- AlAs (space group F-43m, cubic), C_As at the ISF on the (111) plane, charge state -1: PBEsol on r2SCAN geometries (remark: not checked against measurements) dopant segregation energy at the site closest to the fault plane, taken from the side of the polar fault with the lower dopant energy, negative values meaning segregation is favored 0.037 eV, dopant segregation energy at the most favorable site near the fault, taken from the side of the polar fault with the lower dopant energy, negative values meaning segregation is favored 0.015 eV
- tmm adsorbed on Cu(111), tmm: trimethylenemethane: rev-vdW-DF2 (remark: this method missed its lab check) reaction energy of formation from gaseous CH4 and gaseous H2 4.02 eV
- monoclinic ZrO2 (space group P21/c, monoclinic), C-for-O substitution (C_O), charge +1, spin 1/2, on the O site with 3 Zr at a mean 2.09 Å, about C1 symmetry, nucleus: Zr with 6 O at 2.05 to 2.30 Å and 1 C at 2.50 Å, 2.5 Å from the atom with the most spin: DD-PBE0 on HSE06 geometries (remark: this charge is never the stable one; the isotropic part lacks core polarization) anisotropic component (A∥ − A_iso)/2 of the ⁹¹Zr hyperfine tensor -9.56 MHz
- gaseous Mo(MeCp), name: (methylcyclopentadienyl)molybdenum: B2GP-PLYP-D3(BJ)//ωB97X-D3(BJ) IP_vert 5.92 eV
- perovskite (SrHfO3)_8 containing 1 substitutional Si at Hf positions, R-3, stress-free: r2SCAN+rVV10 (remark: not checked against measurements) effective coordination number (ECN) of hafnium 5.9, max. Hf displacement from ideal site 0.00 Å, avg. bond distance for Si 1.867 Å, shortest nearest-neighbour bond length at Si sites 1.867 Å, effective coordination number (ECN) of silicon 6, max. Si displacement from ideal site 0.00 Å
- SiH3-covered W(110), A = 1.14 nm²: optB88-vdW//rev-vdW-DF2 adsorbate formation energy averaged over the layer, 0.9 nm⁻², with chemical potentials set by SiH4(g) and H2(g) -2.13 eV, adsorbate formation energy averaged over the layer, 3.5 nm⁻², with chemical potentials set by SiH4(g) and H2(g) -2.30 eV, adsorbate formation energy averaged over the layer, 4.4 nm⁻², with chemical potentials set by SiH4(g) and H2(g) -2.22 eV
- H interstitial defect in a low-density amorphous InGaZnO4 network (5.24 g cm⁻³), mean for oxygen sites bound to 3 Ga: DFT-r2SCAN (remark: a learned potential made the glass; not checked against measurements) ΔE relative to the O-site average, q = +1 0.63 eV
- amorphous In-Ga-Zn oxide (In:Ga:Zn = 1:1:2), O atom (neighbours Ga at 1.86 Å (which has 4 O), Zn at 1.99 Å (4 O), In at 2.17 Å (4 O), Zn at 2.21 Å (5 O); 3.74 Å from the defect) at an O vacancy (charge 0; the missing O was bonded to 2 In and 2 Zn; nearest metals Zn at 1.7 Å, In at 1.8 Å, In at 2.5 Å, Zn at 2.6 Å and Zn at 3.5 Å): LAK on r2SCAN geometries (remark: such values missed their lab check; a learned potential made the glass) electric quadrupole coupling constant C_Q of the O-17 nucleus 3.62 MHz, quadrupole asymmetry parameter η 0.59
- gas-phase dissociation WCp(CO)(NO)⁻ → W(CO)(NO)⁻ + Cp: ωB97M-V//ωB97X-D3(BJ) (remark: not checked against measurements; spin-contaminated) D(0 K) 5.00 eV
- cleavage by aqueous HF of the Si–N bond of Si(NH2)2-NH in cyclic Si(NH2)2NH(SiH2NH), a cluster model for silicon nitride, associative attack at 1 molar etchant, with 3 more water molecules included explicitly: DLPNO-CCSD(T)/CBS//B3LYP-D4 plus ωB97M-V/SMD solvation (remark: this method missed its lab check; the change with temperature is unreliable; probably overstates the barrier, as another protonated group would leave first; ωB97M-V's Si-N barriers are far below those from measured etch rates) common logarithm of the transition-state theory (TST) rate per bond per second in 1 molar etchant at 80 °C 8.9
- SiCl3CH2CHCH2* on Si-terminated CoSi2(111): detailed balance with unit sticking on r2SCAN+rVV10//rev-vdW-DF2 (remark: the same calculation in rev-vdW-DF2 missed its lab check on binding energies) log10 k_des (s⁻¹) at 200 °C 10.4, log10 k_des (s⁻¹) at 300 °C 11.9, log10 k_des (s⁻¹) at 400 °C 12.9
- non-crystalline In–Ga–Zn oxide with [In]:[Ga]:[Zn] = 4:1:1, O atom (bonded to 3 In at 2.07 to 2.14 Å), sample 3, generated by quenching, no defect introduced: HSE06 on r2SCAN geometries (remark: such values missed their lab check; a learned potential made the glass) electric quadrupole coupling constant C_Q of the O-17 nucleus 2.90 MHz